r2SCAN+rVV10 predicts that tetragonal Sr4As2O [I4/mmm] has a density of 4.52 g/cm³, an energy above competing phases of -44 meV/atom and a cohesive energy of 4.27 eV/atom.

r2SCAN gives tetragonal K2Na(BF4)F2 [I-4m2] a density of 2.52 g/cm³ and a cohesive energy of 4.47 eV/atom.

HSE06 predicts that rhombohedral ordered Ba0.5Sr0.5O [R-3m] has a calculated band gap of 4.20 eV.

r2SCAN+rVV10 gives LuSeCl [Pmmn] a density of 5.94 g/cm³, an energy above competing phases of 7 meV/atom and a cohesive energy of 5.19 eV/atom.